r2SCAN gives MgTa2O6 (space group #162) a formation energy from the elements of -3.05 eV per atom. r2SCAN+D4 gives GaAl2Se3 (space group #15) a V/N of 25.0 Å³/atom. r2SCAN+rVV10 gives WONH (space group #156) a V/N of 9.5 Å³/atom. r2SCAN+rVV10 gives the (111) surface of Co2ZnGa4Ge (space group Cmm2) (no spin) (remark: perhaps lowered by a distortion) a specific surface energy of 1.33 J/m2. r2SCAN gives ordered BeGeAs1.5P0.5 (space group #5) an electronic part of the relative permittivity at the r²SCAN level of 10.75. r2SCAN predicts that Mn8Ge2B3 (space group #59) has a formation energy from the elements of -0.26 eV per atom. r2SCAN+rVV10 gives MgAl2Te4 (space group #166) a formation energy from the elements of -0.66 eV per atom. r2SCAN+rVV10 gives Cs4Sc14S21 (space group #12) a bulk modulus B of 48 GPa.